DFT results

Compound & Symmetry & Case & Theory & Remark & Result \\
\hline
potassium trifluorocobaltate(II) & P4/mmm, tetragonal & under uniaxial strain of +1.6% in the [110] direction, other dimensions fixed & PBEsol & doubtful & N(E) within ~0.4 eV of E_F 0.667 states/eV per atom \\
GaNi2Y6 & Immm, orthorhombic & - & PBE & - & formation energy from the elements -0.37 eV atom⁻¹ \\
ZrHf2S6 & C2/m, monoclinic & (001)-plane biaxial strain: +3% & PBE+D3(BJ) & - & cell volume per atom 22.6 Å³/atom \\
Ga2ZnRuSc4 & R-3m, rhombohedral & - & PBEsol & - & a-axis lattice constant 4.624 Å; c-axis lattice parameter 22.60 Å; crystallographic density D_x 5.782 g/cm^3; ⟨d_NN⟩ 2.793 Å; min. Sc–1NN distance 2.762 Å; longest center-to-vertex distance in the Sc coordination polyhedron 3.258 Å \\